First-principles data

- In₃BN₂P₂ in Pm: r2SCAN mean distance from the In site to its first shell of neighbours 2.252 Å
- K₂SeO₄ (dipotassium selenate) in I4/mmm: RPA@r2SCAN formation energy -1.13 eV per atom [lab value: K2SeO4 (Pnma): formation enthalpy = -1112.5 kJ/mol (298.15 K, derived from Gibbs energy of dissolution and entropy, solubility and entropy)]
- ScSbO₄ in C2/m: HSE06 computed smallest direct gap 5.138 eV
- PtRuAl2 in Fm-3m: RPA@r2SCAN (remark: doubtful: it includes the strain energy of another functional's geometry) formation energy -0.92 eV per atom
- 1T-HfS2 in P-3m1: rVV10 lowest optical phonon at the zone centre (negative if imaginary) 136.4 cm⁻¹, mean lattice thermal conductivity at 300 K 10.36 W/(m K), lattice thermal conductivity across the c axis at 300 K 13.98 W/(m K), lattice thermal conductivity along the c axis at 300 K 3.120 W/(m K), mean lattice thermal conductivity at 300 K with a single isotope of each element 10.42 W/(m K)
- V₈Pd in I4/mmm, at 4.5 GPa: PET-OMAD-S (machine-learned potential) (remark: without LO-TO splitting) highest zone-center phonon frequency 310 cm⁻¹
- Ba₂N₂Cl in C2/c: SG4 density of states within about 0.2 eV of the Fermi level 0.455 states/eV per atom
- VZn₃ in Pm3̄m: HSEsol density of states within about 0.2 eV of the Fermi level 0.391 states/eV per atom, mean Fermi velocity 4.620 10⁵ m/s
- VGaFe2 in P4/mmm, on the lattice of VGaRu2: SevenNet-l3i5 (machine-learned potential) lowest optical phonon at the zone centre (negative if imaginary) 63.48 cm⁻¹
- Ge₃Si₄ in R3̄m: PBEsol computed smallest direct gap 0.923 eV
- NbNi₂Si₂ in I4/mmm: BLYP formation energy -0.38 eV per atom
- SiGe₇ in P4̄m2, at 2 GPa: HSE06 lattice constant a 3.967 Å, lattice constant c 11.18 Å, density 5.064 g/cm³, mean distance to the nearest neighbour 2.421 Å, shortest distance from Si to its first shell of neighbours 2.400 Å, longest distance from Si to its first shell of neighbours 2.400 Å
- Be₂Si₂AsP₃ in C2: r2SCAN+D3(BJ) hole mass (harmonic mean over directions) 0.282 m_e
- wurtzite CdS in P63mc, +1% uniaxial strain along [1-100]: HSE06 computed smallest direct gap 1.963 eV [lab value: unstrained CdS (hexagonal, P63mc): band gap = 2.42 eV]
- Nb₂Pt in I4/mcm: HSE06 computed band gap 0.00 eV [lab value: Nb2Pt (P42/mnm): band gap = 0 eV (a metal, no gap)]
- BaAg₂ in P6/mmm: r2SCAN+rVV10+SOC computed band gap 0.00 eV